First-principles data

PET-OMAD-S (machine-learned potential) predicts that Nb5B6 (Cmmm) (-2.4% biaxial strain in the (100) plane) has an E_strain of 21.11 meV atom⁻¹ and a mean biaxial stress (tension positive) of -13.91 GPa.
GGA-PBEsol gives RhReSr2O6 (R-3, no. 148) (remark: doubtful) a volume of 12.3 A^3/atom.